Simulation summary

monoclinic Hg2Zn3Te2SSe2 (space group Cm)
functional: PET-OMat-S (machine-learned potential)
energy of mixing ΔE_mix (reference states: Hg2Zn3S3Se2 and Hg2Zn3Te3Se2, both in space group R3m): 15.94 meV atom⁻¹